Simulation summary

elementary step MoO2F2* → MoO2F* + F* on Al-covered Mo(110) with 14.3 preadsorbed Al atoms per nm², 1.12 nm² cell / harmonic transition-state theory on optB88-vdW//rev-vdW-DF2 (remark: the same calculation in rev-vdW-DF2 missed its lab check on clean surfaces' barriers; may be too fast, as any rise to the separated fragments isn't counted) / log10 of the fraction of gas-phase collisions with the surface that lead to reaction at 300 °C 0.0
dissociation of adsorbed N2H4 into adsorbed NH2NH and H on CO-precovered Ru(0001) (9.8 CO per nm²), 1.02 nm² cell / harmonic transition-state theory on r2SCAN+rVV10//rev-vdW-DF2 (remark: the same calculation in rev-vdW-DF2 missed its lab check on clean surfaces' barriers; any barrier to entering the layer is left out) / log10(sr) at 300 °C, with sr the reactive sticking coefficient without blocking by the layer 0.0